DFT results

C11H9NO4 [P21]
functional: r2SCAN+rVV10
formation energy: -0.4 eV atom⁻¹

NaBrF2 [P6_3/mmc]
functional: DFT (r2SCAN)
effective mass of conduction electrons within the a–b plane: 1.4 mₑ
electron effective mass me* along the c direction: 0.50 mₑ

YTi2CoIr [I4mm]
functional: DFT (r2SCAN)
DOS(EF): 0.68 per eV per atom

La2RhZn4Ga3 [P-4m2]
functional: DFT (r2SCAN)
DOS(EF): 0.39 per eV per atom

BaCu5Ga7 [Imm2]
functional: DFT (r2SCAN)
volume-normalised absorption cross-section of a small spherical particle in water over 400–700 nm: 11 μm²/μm³
volume-normalised absorption cross-section of a small spherical particle in water over 700–1350 nm: 3.0 μm²/μm³

AgCdCr4Se8 [F-43m]
functional: DFT (r2SCAN)
relative change in magnetic moment per unit volumetric strain, (dM/M)/(dV/V): 0.56
incompressibility K: 71.8 GPa

Zr6Pt2P [P-62m]
functional: DFT (r2SCAN)
width of the hyperbolic frequency range: 0.00 eV
avg. Im ε_inter for λ from 800 to 2500 nm: 54

ZrPd5Si [P4/mmm]
functional: hybrid DFT (HSE06)
calculated band-gap energy: 0.0 eV

CsAgMgBr4 [P21/m]
functional: r2SCAN+rVV10
cell volume per atom: 32 A^3/atom

LiAgGaBr5 [C2/c]
functional: r2SCAN+rVV10
effective mass of holes at an angle of 5° to [101]: 1.3 mₑ
hole effective mass along the b axis: 7.8 mₑ
effective mass of holes at an angle of 3° to [10−1]: 16 mₑ

Sc4PdPt2Ag [R-3m]
functional: DFT (r2SCAN)
elastic shear modulus: 40.2 GPa
elastic modulus: 109 GPa
Poisson's ratio σ: 0.36
ρ: 8.96 g/cm3
incompressibility K: 128 GPa
elastic anisotropy (universal index): 0.22

V2W3Mo2 [C2/m]
functional: DFT (r2SCAN)
bare Drude plasma energy: 6.50 eV
lowest bare plasma energy over all polarisations: 6.22 eV
lowest volume plasmon energy Ep: 10.88 eV
−Re(ε)/Im(ε) at a wavelength of 633 nm: 0.02
total solar absorptance of an opaque surface: 36 %
VLT (10 nm film): 17 %

AgPdSbSe3 [P2_12_12_1]
functional: r2SCAN+rVV10
effective mass of holes in the a direction: 0.61 mₑ
mh* along c: 1.1 mₑ
hole effective mass along the b axis: 1.9 mₑ

Rb2NaInO3 [Cmme]
functional: r2SCAN shifted to the HSE06 gap
direct absorption onset at α = 1 μm⁻¹: 3.29 eV
calculated absorption onset relative to the band gap: 0.05 eV
direct absorption onset at α = 10 μm⁻¹: 3.99 eV
direct absorption coefficient at 589 nm: 0.00 per μm
photovoltaic efficiency limit of a 0.5 μm film from direct optical transitions: 2.3 %

GeSeS [P2_1/c]
functional: r2SCAN+rVV10
valence-band density-of-states effective mass: 1.3 mₑ
300 K effective density of valence-band states NV: 3.9e+19 cm⁻³
VB1–VB2 splitting: 0.02 eV

Lu5Y11O24 [P1]
functional: DFT (r2SCAN)
stiffness coefficient c44: 71.1 GPa
stiffness coefficient c55: 64.2 GPa
stiffness coefficient c66: 64.2 GPa
stiffness coefficient c14: 0.0 GPa
stiffness coefficient c15: -0.4 GPa
stiffness coefficient c16: -0.4 GPa

KGaCl4 [Pnna]
functional: r2SCAN+rVV10
VB1–VB2 splitting: 0.00 eV

Ca2Ni2Si [Fdd2]
functional: DFT (r2SCAN)
bare Drude plasma energy: 2.24 eV
lowest bare plasma energy over all polarisations: 1.41 eV
lowest volume plasmon energy Ep: 12.80 eV
−Re(ε)/Im(ε) at a wavelength of 633 nm: 0.13
total solar absorptance of an opaque surface: 43 %
VLT (10 nm film): 34 %

Fe2AlGe [P4/mmm]
functional: DFT (r2SCAN)
⟨q_Bader⟩(Fe): -0.70 e
⟨q_Bader⟩(Al): 1.84 e
⟨q_Bader⟩(Ge): -0.45 e

Fr2RbYbCl6 [Fm-3m]
functional: r2SCAN+rVV10
formation energy: -2.4 eV atom⁻¹

HoAgTe2 [P-421m]
functional: r2SCAN+rVV10 shifted to the HSE06 gap
index of refraction at 589 nm for light polarized perpendicular to the c-axis: 3.77
refractive index at 589 nm for light polarized along c: 3.70

MnAlF5 [Immm]
functional: r2SCAN+U shifted to the HSE06 gap
direct absorption onset at α = 1 μm⁻¹: 6.71 eV
calculated absorption onset relative to the band gap: 0.67 eV
direct absorption onset at α = 10 μm⁻¹: 8.26 eV
direct absorption coefficient at 589 nm: 0.00 per μm
photovoltaic efficiency limit of a 0.5 μm film from direct optical transitions: 0.0 %

Cs2Cu(CO3)2 [Fdd2]
functional: r2SCAN+U
E_hull: 0.0 meV atom⁻¹
ρ: 3.88 g/cm3

Ti4Co4Ge7 [I4/mmm]
functional: DFT (r2SCAN)
L*: 74
a* value: -1
b* (CIELAB color): 2
C* (CIELAB color): 2